ScFeAl2(110) surface (P4/mmm), 4.1 Å thick
functional: HSE06
calculated bandgap energy: 0.00 eV

CdHgZnS3 (P1), Li_Zn center, 1 in every 4 substituted
functional: rev-vdW-DF2
substitution energy E_sub: -0.16 eV

Ta3Nb5N8 (P-6m2)
functional: BEEF-vdW
density of states within about 0.4 eV of the Fermi energy: 0.202 states/eV per atom

SrMgZn(101) surface (P4/nmm), 7.9 Å thick
functional: HSE06
E_vac − EF: 3.33 eV